Simulation summary

r²SCAN predicts that Sc2MgFeC (space group P4/mmm) has a ρ × λ (worst axis) of 37.6 ×10⁻¹⁶ Ω m². r²SCAN predicts that AgPuO(PO4) (space group C2/c) has a formation enthalpy of -2.42 eV per atom.